Calculations on iridium sesquiselenide (space group R-3c) with r2SCAN shifted to the HSE06 gap yield a refractive index perpendicular to the c axis at 589 nm of 5.42 and a real part of the refractive index for E ∥ c at 589 nm of 5.24. With r2SCAN+rVV10 shifted to the HSE06 gap, we obtain for C10H8Cl2Cu2N2 (space group P21/c) a 589 nm refractive index along an indicatrix axis inclined at 19° to a of 1.83, a refractive index at 589 nm at 20° to the c axis of 2.05 and a refractive index n along [010] at λ = 589 nm of 3.14. With r2SCAN shifted to the HSE06 gap + spin-orbit coupling, we obtain for RbKPtC2 (space group P3m1) a refractive index perpendicular to the c axis at 589 nm of 2.06 and a real part of the refractive index for E ∥ c at 589 nm of 4.62. Calculations on Ba2ScO3F (space group P4/nmm) with r2SCAN shifted to the HSE06 gap yield a refractive index perpendicular to the c axis at 589 nm of 1.90 and a real part of the refractive index for E ∥ c at 589 nm of 1.91.